Calculated properties

Cu2CdSiSSe3(010) surface [Cm], 4.0 Å thick by r2SCAN meta-GGA -> valence band maximum below the vacuum level 5.69 eV
Cs3RbK2Sb2(11-20) surface [P3m1], 15.4 Å thick by HSE06 hybrid DFT -> valence band maximum below the vacuum level 2.55 eV
MgZn5O6(100) surface [C2/m], 6.4 Å thick by HISS -> valence band maximum below the vacuum level 6.24 eV
GaAl3BAs5(11-20) surface [R3m], 7.8 Å thick by DFT (PBEsol) -> valence band maximum below the vacuum level 5.19 eV
Ge3As2P [C2/m], two-dimensional (2D) nanosheet, 1 ML by DFT-LDA -> valence band maximum below the vacuum level 5.61 eV
LuNbO4(110) surface [C2/m], 11.3 Å thick by DFT (PBEsol) -> valence band maximum below the vacuum level 6.64 eV
BaCa2Br6(11-20) surface [P-31m], 3.7 Å thick by HSE06 hybrid DFT -> valence band maximum below the vacuum level 7.51 eV
TiVO4(001) surface [C2/m], 18.5 Å thick by r2SCAN meta-GGA -> valence band maximum below the vacuum level 6.09 eV
Ca2PbBr6, substitutional Se impurity at the Br site (next to 1 Ca and 2 Pb) in a sheet, on 1 of 18 sublattice sites by r2SCAN meta-GGA -> valence band maximum below the vacuum level 6.77 eV
Sc2Bi2Sb2Te9, neutral Te-site vacancy (site 3 of 9) in a sheet, periodic cell with 30 atoms by DFT-LDA (remark: doubtful) -> valence band maximum below the vacuum level 4.89 eV
Sr2ZrSnO6 [P21/c], (010) surface, 11.5 Å film by HSE06 hybrid DFT -> valence band maximum below the vacuum level 6.89 eV
CaGeO3 perovskite(001) surface [Pnma], 5.3 Å thick by r2SCAN meta-GGA -> valence band maximum below the vacuum level 5.32 eV
V2Sn3S10 [C2/m], two-dimensional (2D) nanosheet, 2-layer by r2SCAN+D3(BJ) -> valence band maximum below the vacuum level 6.51 eV
ordered Ge0.8Si0.2(100) surface [C2/m], 17.2 Å slab, dangling bonds saturated with H by HSE06@PBE -> valence band maximum below the vacuum level 4.73 eV
K2Se5 [C2/m], (110) surface, 12.3 Å film by HSE06 hybrid DFT -> valence band maximum below the vacuum level 3.90 eV
KAuBr3, (100)-cut slab, with a thickness of about 11 Å, orientation given in the ordered crystal's own axes by optB88-vdW -> valence band maximum below the vacuum level 5.53 eV
Cd2HgS2Te(100) surface [I-4m2], 10.8 Å thick by r2SCAN meta-GGA -> valence band maximum below the vacuum level 5.55 eV
Sr2NH [R-3m], (10-10) surface, 5.4 Å film by sX-LDA -> valence band maximum below the vacuum level 2.58 eV
CBiO3 [R-3m], two-dimensional (2D) nanosheet, 2-layer by r2SCAN+rVV10 -> valence band maximum below the vacuum level 5.60 eV
AcCuF6(11-20) surface [R-3m], 3.6 Å thick by DFT (PBEsol) -> valence band maximum below the vacuum level 8.19 eV
Al2AsSb [P3m1], (11-20) surface, 8.3 Å film by vdW-DF3-opt1 -> valence band maximum below the vacuum level 5.29 eV
cubic BaF2(110) surface [Fm-3m], 10.9 Å thick by DFT (PBEsol) -> valence band maximum below the vacuum level 6.41 eV
beta-CsBiS2(001) surface, 7.2 Å thick by r2SCAN meta-GGA -> valence band maximum below the vacuum level 4.57 eV
CdI2 [P-3m1], two-dimensional (2D) nanosheet, 1 ML by TASK -> valence band maximum below the vacuum level 6.81 eV
TlCNS(010) surface [Pbcm], 6.7 Å thick by TM -> valence band maximum below the vacuum level 5.89 eV
Ga4P3Sb [Cm], (010) surface, 4.0 Å film by HSE06 hybrid DFT -> valence band maximum below the vacuum level 5.80 eV
CaZnPH [R-3m], (11-20) surface, 9.9 Å film by DFT (PBEsol) -> valence band maximum below the vacuum level 3.98 eV
Bi2Se2Te(010) surface [Immm], 8.7 Å thick by optB88-vdW -> valence band maximum below the vacuum level 5.41 eV
ordered Mg0.5Hg0.5S(010) surface [Cm], 4.1 Å thick by SCAN+rVV10 -> valence band maximum below the vacuum level 6.36 eV
SrHOCl(11-20) surface [P63mc], 8.2 Å thick by HISS -> valence band maximum below the vacuum level 7.70 eV
Sr2ZnPAs(100) surface [Cmc21], 6.3 Å thick by r2SCAN meta-GGA -> valence band maximum below the vacuum level 3.65 eV
CaPS3, neutral P-site vacancy in a sheet, periodic cell with 40 atoms by r2SCAN meta-GGA (remark: doubtful) -> valence band maximum below the vacuum level 4.69 eV